Formula  Symmetry  System  Theory  Result  experiment
Sr2MnO3F  P4/nmm  -  r2SCAN+U+rVV10  density 5.17 g/cm³  -
Sc2Br3  C2/m  -  r2SCAN+rVV10  density 3.94 g/cm³; energy above competing phases -18 meV/atom; cohesive energy 4.20 eV/atom  -
ordered TlBr0.5Cl0.5  R-3m  -  r2SCAN+rVV10  density 6.40 g/cm³; energy above competing phases 36 meV/atom; cohesive energy 2.92 eV/atom  -
Ca(ClO4)2  P-42m  -  DFT-r2SCAN  density 2.59 g/cm³; energy above competing phases 115 meV/atom; cohesive energy 3.14 eV/atom  Ca(ClO4)2 (Pbca): density = 2.65 g/cm³ (298 K)
Pb5O4Te  P21/m  -  DFT-PBE  density 8.00 g/cm³; energy above competing phases 25 meV/atom; cohesive energy 3.90 eV/atom  -
GdPt2Si2  P4/nmm  -  DFT-r2SCAN  density 11.57 g/cm³; cohesive energy 6.10 eV/atom; states at Fermi level 0.44 per eV per atom  -
NaMoF4  P2/c  -  DFT-PBE  density 4.03 g/cm³; energy above competing phases 61 meV/atom; cohesive energy 4.45 eV/atom  -
Nb2O2F3  C2/c  -  DFT-PBE  density 4.91 g/cm³; energy above competing phases 5 meV/atom; cohesive energy 6.14 eV/atom; states at Fermi level 0.09 per eV per atom  -
La2TeI2  R-3m  -  r2SCAN+D4  density 5.58 g/cm³; energy above competing phases -8 meV/atom; states at Fermi level 0.51 per eV per atom  -
TiFeSi  P-62m  non-spin-polarized  DFT-r2SCAN  density 5.72 g/cm³; cohesive energy 5.22 eV/atom; states at Fermi level 0.67 per eV per atom  TiFeSi (ordered Fe2P-type superstructure, orthorhombic, Ima2): density = 5.51 g/cm³ (X-ray density)
CaZn2Ge2  I4/mmm  -  DFT-PBE  density 5.27 g/cm³; energy above competing phases 12 meV/atom; cohesive energy 2.63 eV/atom; states at Fermi level 0.40 per eV per atom  -
CuNiBr3Cl  Pc  -  r2SCAN+U+rVV10  density 4.77 g/cm³; energy above competing phases 37 meV/atom  -
Mg2FeRuO6  R32  -  r2SCAN+U  density 4.82 g/cm³; energy above competing phases 38 meV/atom  -
Li6LaSb3  R-3m  -  r2SCAN+D4  density 4.37 g/cm³; energy above competing phases 0 meV/atom  -
EuScO3  R-3  -  DFT-r2SCAN  density 6.04 g/cm³; energy above competing phases 78 meV/atom; cohesive energy 6.37 eV/atom  -
LiPrPb6  Fm-3m  -  DFT-r2SCAN  density 9.92 g/cm³; energy above competing phases 14 meV/atom; states at Fermi level 0.43 per eV per atom  -